CaZnGe (P63/mmc) (on the lattice of CaZnSi) was studied in HSE06, where its calculated band gap equals 0.00 eV. Zn3InAl (P63mc) was studied in r2SCAN+D3(BJ), where its calculated band gap equals 0.00 eV. Within vdW-DF2, rhombohedral KAlC2O6 (R-3) is found to have a ΔEf of -2.18 eV/atom. Within MACE-MPA-0 (machine-learned potential), Pb6CdSTe6 (R3m) is found to have an average volume per atom of 33.2 A^3/atom.